DFT (PBEsol) gives In$_3$Ga$_2$Al$_2$Sb$_7$ (#119) a volume of 31.2 Å³ per atom.